Simulation summary

When a Ge_Sb center (site 1 of 8) in In3Ga4AlSb8 (#6) (on 1 of 16 sublattice sites) is calculated with DFT-HSE06, the computed maximum gap around the Fermi energy is 0.326 eV and the computed energy of the lowest unoccupied state relative to the highest occupied state is 0.000 eV.

We ran B3LYP on a neutral v_F center in HfAsO4F (#12) (supercell of 28 atoms) and found that its computed maximum gap around the Fermi energy is 2.947 eV, its computed energy of the lowest unoccupied state relative to the highest occupied state is 2.259 eV, its cell spin magnetic moment is 1 μ_B and its largest atomic spin magnetic moment is 0.178 μ_B.